Task: estimate the r2SCAN meta-GGA result for cubic potassium tantalum oxide (+1.8% shear, axes [001] and [110]).
Answer: strain energy 1.384 meV atom⁻¹ and shear stress component 1.938 GPa

Q: What does r2SCAN meta-GGA give for CuAuCdGeTe4 (I-4, tetragonal)?
A: The min. optical phonon freq. at Γ (imag. as negative) is 26.48 cm^-1.

Q: What does r2SCAN meta-GGA give for hexagonal lanthanum(III) oxide (+2.4% equibiaxial strain in (10-10), other strain components zero)?
A: The mean nearest-neighbour (NN) spacing is 2.459 Å, the minimum first-shell coordination distance d_min of La is 2.390 Å and the longest La–X distance (X = first-shell neighbor) is 2.800 Å.

Q: What does MN15 give for SrClBr (P4/nmm)?
A: The calculated min. direct gap is 6.428 eV.